| Crystal | Symmetry | Method | Remark | ΔE_f [eV per atom] |
|---|---|---|---|---|
| Pt3W4 | I4mm, #107 | r²SCAN+rVV10 | doubtful: it includes the strain energy of another functional's geometry | -0.1 |